Relaxed structures from a DFT study of N on O's site near the interface of SiO2 on Si(001)

They can include metastable forms and reference structures, such as a clean host or a free molecule. Learned potentials proposed many of the starting structures, and made any amorphous part.

A periodic cell (H12NO171Si332, charge -1), relaxed in HSE06:
516
Lattice="12.1738 12.1738 0 -12.1738 12.1738 0 -0.3008 0.1299 29.8115" pbc="T T T"
O 0.969 8.331 0.042
O 0.969 20.498 0.037
O 5.979 6.096 0.133
Si -2.799 11.257 0.142
Si 9.369 11.261 0.137
N -8.346 13.547 0.123
O 5.984 18.257 0.139
O 3.826 13.549 0.258
Si 2.465 8.949 0.431
Si 2.456 21.146 0.433
O -1.732 10.114 0.528
Si -9.877 13.113 0.487
O -1.739 22.296 0.526
Si 2.273 13.099 0.579
Si -6.891 14.096 0.625
Si 4.496 5.547 0.656
Si -4.705 6.631 0.706
Si -0.445 7.683 0.666
Si -5.043 10.588 0.669
Si 7.13 10.567 0.662
Si 5.305 14.089 0.729
Si 4.492 17.741 0.657
Si -4.707 18.796 0.696
Si -0.445 19.864 0.665
Si -0.257 3.902 0.781
Si -0.242 16.097 0.788
Si -2.604 3.302 0.934
Si -2.579 15.473 0.927
O -2.292 12.506 1.019
O 9.848 12.513 1.018
Si -9.873 11.012 1.677
Si 2.329 10.981 1.711
Si 3.525 7.336 1.84
Si 3.525 19.528 1.838
Si -6.051 12.299 1.917
Si 1.12 2.395 1.951
Si -0.068 5.871 2.01
Si -4.962 8.605 1.957
Si 7.212 8.591 1.962
Si -1.257 9.435 1.96
Si 6.123 12.25 1.957
Si 1.131 14.61 1.988
Si -0.063 18.061 2.023
Si -1.255 21.617 1.959
Si -3.754 4.98 2.068
Si -7.33 15.886 2.052
Si 4.83 15.916 2.082
Si -3.754 17.143 2.058
Si -2.512 13.574 2.239
Si 9.661 13.58 2.245
Si -7.995 11.575 3.116
Si 0.526 10.415 3.195
Si 4.181 11.559 3.17
Si 0.536 22.588 3.186
Si 2.928 3.138 3.291
Si 1.773 6.641 3.278
Si -6.844 8.021 3.257
Si 5.329 8.008 3.258
Si 2.935 15.319 3.339
Si 1.779 18.827 3.283
Si -1.918 5.561 3.413
Si -3.129 9.097 3.359
Si 9.046 9.095 3.355
Si -4.368 12.855 3.448
Si -5.537 16.463 3.416
Si 6.646 16.466 3.43
Si -1.923 17.735 3.408
Si -0.582 1.785 3.459
Si 7.81 12.864 3.462
Si -0.588 13.954 3.467
Si -8.622 13.398 4.545
Si 1.135 8.545 4.562
Si -7.423 9.831 4.622
Si 4.758 9.802 4.646
Si 3.555 13.397 4.579
Si 1.132 20.728 4.566
Si -1.294 3.675 4.705
Si 2.377 4.902 4.718
Si -6.18 6.189 4.654
Si 6.001 6.178 4.654
Si -3.725 10.968 4.691
Si 8.447 10.963 4.691
Si -0.044 12.111 4.744
Si -1.294 15.854 4.705
Si 2.372 17.097 4.738
Si -0.046 24.283 4.733
Si -2.516 7.348 4.782
Si -4.964 14.66 4.79
Si 7.208 14.662 4.805
Si -2.517 19.52 4.782
Si 0.53 4.306 6.047
Si 4.204 5.528 6.041
Si -0.644 7.973 6.035
Si 2.936 9.155 5.988
Si -5.582 10.372 6.015
Si 6.598 10.369 6.026
Si -10.383 12.789 6.011
Si 1.786 12.786 6.03
Si -6.843 14.009 6.012
Si 5.337 14.012 6.035
Si -0.644 20.146 6.035
Si 2.943 21.34 5.979
Si -3.104 3.078 6.09
Si -4.372 6.739 6.072
Si -1.908 11.556 6.065
Si 10.269 11.559 6.06
Si -3.109 15.249 6.084
Si 0.525 16.482 6.055
Si 4.207 17.709 6.052
Si -4.372 18.914 6.073
Si 1.148 2.454 7.364
Si -3.744 4.906 7.421
Si -0.067 6.132 7.394
Si 3.572 7.349 7.383
Si -4.97 8.566 7.413
Si 7.208 8.561 7.421
Si -1.289 9.757 7.431
Si -9.813 10.974 7.38
Si 2.362 10.967 7.389
Si -6.188 12.202 7.376
Si 5.989 12.198 7.388
Si -2.503 13.407 7.403
Si 9.671 13.405 7.404
Si 1.145 14.632 7.374
Si -7.394 15.848 7.378
Si 4.779 15.855 7.389
Si -3.742 17.078 7.418
Si -0.071 18.31 7.4
Si 3.571 19.536 7.383
Si -1.292 21.932 7.428
Si -0.675 1.861 8.741
Si -1.899 5.523 8.75
Si 1.755 6.725 8.749
Si -8 11.579 8.745
Si -4.353 12.814 8.732
Si 7.826 12.815 8.738
Si -0.679 14.034 8.745
Si -9.215 15.253 8.735
Si 2.958 15.255 8.743
Si 1.756 18.904 8.749
Si -6.783 7.941 8.772
Si 5.39 7.937 8.772
Si -3.132 9.146 8.774
Si 0.534 10.396 8.764
Si 4.174 11.576 8.753
Si -5.574 16.445 8.755
Si 6.602 16.448 8.762
Si -1.902 17.696 8.752
Si -3.128 21.32 8.778
Si 0.535 22.574 8.758
Si -1.275 3.693 10.103
Si 2.373 4.897 10.107
Si -2.537 7.305 10.133
Si 1.125 8.548 10.091
Si -7.39 9.771 10.113
Si 4.785 9.766 10.116
Si -3.74 11.001 10.096
Si 8.436 11 10.101
Si -12.248 12.231 10.114
Si -0.075 12.231 10.116
Si -8.612 13.423 10.088
Si 3.562 13.422 10.092
Si -4.942 14.634 10.11
Si 7.233 14.634 10.114
Si -1.276 15.868 10.107
Si 2.372 17.076 10.11
Si -6.186 18.264 10.13
Si 5.987 18.269 10.132
Si -2.537 19.479 10.135
Si 1.123 20.727 10.089
Si 2.948 9.138 11.439
Si -1.917 11.629 11.45
Si -6.783 14.022 11.441
Si 5.392 14.022 11.444
Si 2.948 21.314 11.437
Si -3.11 3.104 11.462
Si 0.569 4.275 11.467
Si 4.169 5.493 11.514
Si -4.358 6.676 11.505
Si -0.696 7.927 11.452
Si -5.565 10.399 11.455
Si 6.61 10.398 11.458
Si 10.26 11.63 11.452
Si -10.428 12.838 11.477
Si 1.745 12.838 11.479
Si -3.113 15.277 11.461
Si 0.568 16.451 11.468
Si 4.169 17.67 11.516
Si -4.359 18.849 11.504
Si -0.695 20.103 11.452
Si -0.035 6.101 12.799
Si 3.53 7.345 12.845
Si -4.988 8.55 12.775
Si 7.187 8.548 12.777
Si -1.343 9.769 12.757
Si -9.844 10.963 12.759
Si 2.33 10.962 12.759
Si -6.178 12.226 12.82
Si 5.996 12.226 12.822
Si -2.497 13.473 12.815
Si 9.679 13.474 12.816
Si -7.37 15.812 12.844
Si 4.804 15.813 12.845
Si -0.035 18.278 12.8
Si 3.529 19.523 12.844
Si -1.342 21.943 12.759
Si 1.185 2.484 12.887
Si -3.729 4.862 12.913
Si 1.185 14.659 12.887
Si -3.731 17.035 12.913
Si -3.187 9.201 14.104
Si 8.988 9.201 14.104
Si 0.499 10.323 14.078
Si -8.035 11.556 14.117
Si 4.138 11.555 14.118
Si 0.5 22.498 14.08
Si -0.679 1.902 14.205
Si -1.819 5.509 14.176
Si 1.735 6.694 14.237
Si -6.802 7.98 14.151
Si 5.372 7.978 14.152
Si -4.348 12.924 14.154
Si 7.827 12.925 14.155
Si -0.68 14.076 14.202
Si -1.819 17.685 14.174
Si 1.735 18.87 14.238
Si -9.125 15.187 14.282
Si 3.049 15.187 14.282
Si -5.6 16.397 14.274
Si 6.575 16.397 14.274
Si -2.457 7.404 15.414
Si -3.805 11.067 15.423
Si 8.37 11.067 15.423
Si -0.101 12.15 15.405
Si -2.457 19.578 15.416
Si -0.1 24.325 15.408
Si -6.199 6.166 15.476
Si 1.052 8.543 15.544
Si -7.401 9.786 15.529
Si 4.772 9.785 15.528
Si -6.2 18.339 15.478
Si 1.053 20.717 15.546
Si -1.252 3.712 15.629
Si 2.499 4.894 15.594
Si -8.584 13.272 15.618
Si 3.589 13.272 15.617
Si -1.252 15.886 15.624
Si 2.5 17.069 15.593
Si -5.032 14.564 15.742
Si 7.143 14.565 15.744
Si -4.232 6.597 16.633
Si -4.232 18.77 16.635
Si -1.892 11.431 16.707
Si 10.282 11.43 16.709
Si -9.338 9.351 16.802
Si 2.834 9.351 16.801
Si -5.736 10.928 16.757
Si 6.438 10.926 16.755
Si -10.398 12.27 16.795
Si 1.774 12.27 16.792
Si -3.291 3.56 16.877
Si 0.682 4.316 16.922
Si -0.924 8.455 16.865
Si -3.289 15.732 16.871
Si 0.682 16.49 16.919
Si -0.923 20.629 16.866
Si 4.305 5.573 17.003
Si -6.643 13.214 16.994
Si 5.53 13.212 16.992
Si 4.306 17.747 17.001
O -3.884 5.071 17.106
O -3.881 17.243 17.107
O -1.434 9.95 17.233
O -1.436 22.124 17.235
O -9.848 10.816 17.305
O 2.325 10.817 17.303
O 0.398 5.763 17.609
O 0.398 17.936 17.607
H -7.382 16.521 17.701
H 4.794 16.521 17.698
O -4.325 7.633 17.889
H -2.133 12.31 17.881
H 10.038 12.309 17.883
O -4.327 19.804 17.894
O 3.082 8.419 18.139
O 6.878 10.156 18.149
O 3.085 20.592 18.14
O 1.054 3.332 18.17
O -5.296 10.158 18.151
O -10.906 12.928 18.194
O 1.263 12.926 18.19
O 1.053 15.505 18.167
O -2.962 3.115 18.418
O -0.834 7.833 18.371
O -2.954 15.283 18.41
O -0.833 20.006 18.372
Si 4.151 7.299 18.642
Si 4.154 19.472 18.64
Si -0.475 6.341 18.835
Si -5.141 8.681 18.797
Si 7.03 8.68 18.798
Si -0.473 18.513 18.834
O -6.627 8.069 18.948
O 5.544 8.07 18.949
Si 1.585 2.081 19.038
O -1.813 5.467 18.982
Si 1.582 14.254 19.034
O -1.811 17.639 18.983
Si -7.573 13.498 19.21
Si 4.6 13.497 19.207
O -8.979 14.349 19.237
O 3.192 14.345 19.233
Si -2.513 4.149 19.59
Si -2.514 16.319 19.583
O -7.866 12.009 19.82
O 4.313 12.01 19.825
O 3.723 6.721 20.122
O 3.729 18.892 20.12
O 0.392 6.334 20.174
O -4.336 8.831 20.185
O 7.833 8.834 20.186
O -6.548 14.276 20.195
O 5.621 14.284 20.189
O 0.398 18.506 20.172
O 0.776 1.972 20.435
O -3.77 4.64 20.448
O 0.775 14.146 20.432
O -3.779 16.806 20.43
O -1.418 3.405 20.473
O -1.423 15.575 20.473
H -10.052 11.003 20.623
H 2.129 10.997 20.629
O -6.1 17.904 20.794
O 6.082 17.912 20.802
H 2.406 7.941 21.065
O -3.457 11.143 21.137
O 8.705 11.154 21.13
Si -8.719 11.39 21.079
Si 3.46 11.389 21.084
O -1.591 13.044 21.141
O 10.58 13.048 21.142
O -4.181 13.632 21.111
O 7.993 13.643 21.093
H 2.42 20.11 21.055
Si -0.643 2.195 21.175
Si -0.645 14.367 21.172
Si 4.704 6.357 21.383
Si 4.708 18.533 21.384
Si -4.906 4.924 21.533
Si -4.056 9.694 21.523
Si 8.118 9.701 21.522
Si -5.633 14.193 21.525
Si 6.541 14.198 21.514
Si -4.908 17.095 21.521
Si 0.539 19.139 21.646
Si 0.53 6.96 21.652
O 1.706 8.06 21.712
O -7.968 10.104 21.706
O 4.212 10.109 21.72
Si -3.063 12.607 21.669
Si 9.104 12.616 21.662
O 1.723 20.229 21.705
O -0.838 19.866 22.043
O -0.853 7.671 22.056
O -5.46 15.691 22.105
O 6.71 15.691 22.105
O -7.131 7.699 22.205
O 5.047 7.697 22.201
O -8.828 12.528 22.224
O 3.346 12.533 22.226
O 4.004 5.236 22.302
O -5.457 9.805 22.303
O 6.723 9.8 22.315
O 4.007 17.406 22.299
O -2.989 9.02 22.505
O -2.974 21.212 22.495
O 0.787 5.704 22.633
Si 5.239 9.248 22.608
Si -6.941 9.254 22.601
O 5.853 13.258 22.647
O 0.784 17.885 22.634
O -0.401 2.661 22.702
O -6.325 13.259 22.66
O -0.401 14.833 22.699
O -4.406 5.817 22.785
O -4.397 18 22.759
O -2.212 4.567 23.207
Si -1.793 8.237 23.223
Si -7.851 13.319 23.233
Si 4.332 13.318 23.228
O -8.288 14.866 23.167
O 3.895 14.865 23.185
O -2.208 16.745 23.195
Si -1.78 20.426 23.212
O -3.125 12.689 23.284
O 9.026 12.705 23.276
Si 3.873 4.239 23.572
Si 3.875 16.417 23.573
Si -1.17 3.511 23.844
Si -1.172 15.687 23.837
Si -3.221 5.641 23.873
Si -3.216 17.828 23.851
O -2.442 7.032 24.093
O -2.43 19.214 24.068
Si 1.077 5.322 24.166
O -0.911 9.152 24.23
O -7.174 9.422 24.2
O 5.004 9.403 24.208
Si 1.076 17.498 24.165
O -0.903 21.332 24.228
O 2.455 4.519 24.27
O 2.455 16.696 24.269
O -0.85 12.43 24.476
O 11.296 12.406 24.459
Si -2.307 13.107 24.604
Si 9.853 13.106 24.598
O -2.068 2.519 24.741
O -0.088 4.334 24.713
O 4.245 12.639 24.701
O -7.95 12.651 24.707
O -2.069 14.697 24.737
O -0.086 16.505 24.709
O -7.134 16.694 24.659
O 5.04 16.709 24.662
O 1.145 6.677 25.023
O -10.484 11.988 24.973
O 1.707 11.995 24.988
O 1.142 18.846 25.03
O 4.81 7.041 25.177
O 4.805 19.237 25.162
O -3.77 5.112 25.287
O -3.771 17.315 25.264
Si -6.74 8.517 25.477
Si 5.438 8.495 25.483
O -5.117 8.511 25.638
O 7.06 8.492 25.649
Si -11.958 12.165 25.614
Si 0.232 12.156 25.629
Si -0.998 9.371 25.842
Si -9.108 12.287 25.787
Si 3.094 12.279 25.785
Si -0.997 21.553 25.84
Si 4.944 5.591 25.871
O -3.072 12.614 25.913
O 9.073 12.627 25.905
Si 4.945 17.793 25.861
O -2.584 9.41 26.119
O -2.587 21.584 26.111
O -0.247 10.745 26.298
O -0.258 22.929 26.299
Si 1.129 7.37 26.479
O 2.263 8.524 26.515
Si 1.126 19.551 26.481
O 2.266 20.692 26.515
O 0.3 1.33 26.551
O -0.299 8.131 26.63
Si -4.099 9.275 26.649
Si 8.076 9.273 26.649
O 0.33 13.477 26.601
O -0.301 20.311 26.63
O -8.877 11.003 26.731
O 3.316 11.005 26.744
Si -4.399 17.255 26.745
O 6.283 17.907 26.743
Si -4.419 5.077 26.761
O 3.677 5.199 26.766
O -4.694 10.769 26.832
O 7.47 10.765 26.822
O -9.304 13.563 26.758
O 2.919 13.565 26.759
O 3.683 17.399 26.766
O -5.891 17.868 26.752
O -7.364 8.991 26.894
O 4.812 8.979 26.898
Si -3.858 12.102 27.209
Si 8.296 12.103 27.199
O -4.621 15.728 27.182
O 7.464 15.735 27.214
Si -8.86 9.488 27.276
Si 3.318 9.48 27.275
Si -10.65 14.092 27.502
Si 1.569 14.098 27.489
O 1.728 3.545 27.641
O 1.399 6.197 27.574
O 1.761 15.719 27.639
O 1.395 18.373 27.58
Si 2.48 4.986 27.824
O -3.451 5.892 27.775
O -4.836 13.234 27.784
O 7.3 13.224 27.775
Si 2.488 17.178 27.82
O -3.443 18.093 27.752
O -4.005 8.479 28.048
O -3.999 20.675 28.061
O -2.824 11.708 28.384
O 9.328 11.72 28.379
Si -4.808 14.718 28.425
Si 7.298 14.698 28.433
Si -3.437 7.161 28.817
Si -3.435 19.343 28.812
O -9.171 9.382 28.859
O 3.005 9.391 28.861
O -11.045 13.377 28.896
O 1.288 13.391 28.918
H -0.187 4.285 29.178
H -6.111 10.481 29.23
H 6.036 10.484 29.236
H -0.143 16.458 29.19
O 3.167 5.197 29.274
O 5.903 14.764 29.267
O -6.165 14.851 29.278
O -3.508 15.009 29.339
O 3.177 17.349 29.277
O -1.912 7.432 29.355
O 8.56 15.005 29.382
O -1.911 19.605 29.357
